Computed values

| Formula | Space group | System | Method | Remark | Result |
|---|---|---|---|---|---|
| transition state in the aqueous oxidation of the Ge-H bond of GeH(SiH3)(OH)-H (a cluster model of SiGe) by H2O2 | - | 3 further explicit waters, etchant at 1 mol/L, one-step oxidation; at this point: Ge-O forms, H-O forms, Ge-H breaks, O-O breaks and 4 H transfers | B3LYP-D4/C-PCM | - | length of the Ge–H bond to the leaving group 1.672 Å; imaginary frequency magnitude 910 1/cm; Ge-O distance (forming bond) 2.907 Å; ∠(incoming group···central atom–leaving group) 14 deg |
| amorphous SiO₂ slab terminated by 4.1 F per nm² | - | reaction F* + HfCl4 → Cl* + HfFCl3, 1.45 nm² cell | optB88-vdW//r²SCAN+rVV10 | r2SCAN+rVV10 missed its lab check on barriers; an unconfirmed saddle; one patch of a glass that a learned potential made; the slab has a lower form | activation barrier from the adsorbed state 0.95 eV; ETS − E(separated reactants) 0.24 eV |
| c-silicon | - | Feᵢ-Zn_Si complex, charge 0, spin 2, about Cs symmetry, nucleus: Zn with 4 Si at 2.29 to 2.48 Å and 1 Fe at 2.41 Å, part of the defect, 2.41 Å from the atom with the most spin | DD-PBE0 on HSE06 geometries | - | eQV_zz/h (⁶⁷Zn) -31.9 MHz; local spin population from Voronoi analysis 0.102 electrons |
| amorphous In-Zn oxide (In:Zn = 1:2) | - | O atom (bonded to 1 In and 3 Zn; 3.32 Å from the defect) at an O vacancy holding one H (charge +1; as H on metal; the missing O was bonded to 4 In; nearest metals In at 1.9 Å, In at 2.2 Å, In at 2.5 Å, Zn at 2.9 Å and In at 2.9 Å) | DFT (r2SCAN) | not checked against measurements; a learned potential made the glass; without the cell's charged background, about 0.2 eV higher per unit of positive charge; with the core hole its sign may differ | O 1s XPS binding energy shift (initial-state approximation) referenced to the mean of all O sites in the defect-free film -0.31 eV; O 1s binding energy shift in the initial-state approximation, relative to the same atom without the defect 0.02 eV |
| CaCu₅ | P6/mmm | - | DFT (PBEsol) | not checked against measurements | product of bulk resistivity and electron mean free path for current along a, with constant mean free path 11.6 ×10⁻¹⁶ Ω m²; c-axis ρ₀λ figure of merit in the constant-mean-free-path approximation 6.70 ×10⁻¹⁶ Ω m²; ρλ averaged over directions at constant λ 9.31 ×10⁻¹⁶ Ω m² |
| reaction Si(CF₃)Cl(g) + e⁻ → SiCl⁺(g) + CF₃⁻(g) + e⁻ | - | - | r²SCAN-D4//ωB97X-D3(BJ) | not checked against measurements | thermochemical onset at 0 K 8.66 eV |
| Ni substitution for Si at the (110) TB in MnP-type NiSi | - | one antisite atom per 0.68 nm² | RPBE | not checked against measurements; the fracture surfaces are metastable | Rice-Wang embrittlement energy per antisite atom, negative if embrittling, antisite atom at the most stable site of either fracture surface 0.26 eV |
| the reaction CHCF* → CCF* + H* on Ir(111) | - | - | rev-vdW-DF2 | not checked against measurements | ΔE_rxn (species adsorbed separately) 0.77 eV |
| [Co(C₄H₄O₆)(H₂O)₄]⁺ in aqueous solution | - | octahedral, singlet, ligand bound by 1 alcohol O and 1 carboxyl O, protonated at alcohol O and carboxyl O; ligand, in any protonation state: L-tartrate | ωB97M-V/SMD//B3LYP-D4 with 12 explicit outer waters | - | combined IAO charge of all outer-sphere H2O molecules 0.44 e |
| gas-phase dissociation iPr → CH3CH + CH3 | - | parent molecule: isopropyl radical | B2GP-PLYP-D3(BJ)//ωB97X-D3(BJ) | not checked against measurements; a ground state's spin is unsure | bond dissociation energy at 0 K 4.13 eV |
| phosphosilicate glass with one P to eight Si (modelled as Si32P4O74) | - | reaction P-O + NH3 → P-NH2 + H-O of one molecule with one P-O bond, at one 1.59 Å bond picked for a low transition state, with the attacked P bonded to 4 O, and the leaving O to 2 P at an angle of 132° to the bond | r²SCAN on r²SCAN+rVV10 geometries | not checked against measurements; the glass is a bond-switching model | ΔE(free molecule + empty glass → pre-reaction complex) -0.12 eV |
| Cu(111) (clean surface) | - | reaction Hf(OiPr)4 → Hf(OiPr)3* + OiPr* (Hf(OiPr)4 = tetraisopropoxohafnium) at a full inhibitor layer of acetylacetone (enol) (bound by Hacac → C5H7O2* + ½ H2; 2.7 per nm²), 1.48 nm² cell, gas at 10 Pa | transition-state theory on rev-vdW-DF2//r²SCAN+rVV10 | not checked against measurements; a product has no bond to the surface, and might desorb; an unconfirmed saddle; includes a rearrangement of the surface; the inhibitors move aside, over an unknown barrier; the product can fall back, so it assumes a further step that takes 1 s; with estimated vibrations | log10(r_net / s⁻¹) per site at 150 °C, competing reactions neglected -1.1; log10(r_net / s⁻¹) per site at 250 °C, competing reactions neglected -2.3; log10(r_net / s⁻¹) per site at 350 °C, competing reactions neglected -4.4 |